Computed values

formula & symmetry & measured & functional & computed electronic band gap [eV] \\
\hline
NaCoHP$_{2}$O$_{7}$ & P1 & - & r2SCAN+U & 3.84 \\
Ge$_{2}$Br$_{3}$F & C2/m & - & HSE06 hybrid DFT & 3.27 \\
intermetallic Sr$_{2}$Pd$_{5}$Sn$_{4}$ & Fmmm & - & r2SCAN meta-GGA & 0.00 \\
RuIr7 & Fm-3m & - & r2SCAN meta-GGA & 0.00 \\
ZnNiMnO4 & P4122 & - & r2SCAN+U & 1.42 \\
ytterbium magnesium sulfide (Yb$_{2}$MgS$_{4}$) & Fd$\bar{3}$m & band gap 2.5 eV (cubic) & HSE06 hybrid DFT & 2.24 \\
Sr3Th2UN6 & C2/m & - & HSE06 hybrid DFT & 0.00 \\
strontium protactinium niobium oxide (SrPaNb$_{2}$O$_{8}$) & I$\bar{4}$ & - & HSE06 hybrid DFT & 2.29 \\
LiCrGe$_{2}$O$_{6}$ pyroxene & - & - & HSE06 hybrid DFT & 4.61 \\
rubidium cadmium scandium fluoride (Rb$_{2}$Cd$_{3}$ScF$_{12}$) & R$\bar{3}$m & - & HSE06 hybrid DFT & 0.00 \\
yttrium copper magnesium telluride (YCuMgTe$_{3}$) & P2$_{1}$/m & - & HSE06 hybrid DFT & 1.01 \\
C$_{7}$H$_{6}$N$_{4}$ & P2$_{1}$/c & - & HSE06 hybrid DFT & 4.18 \\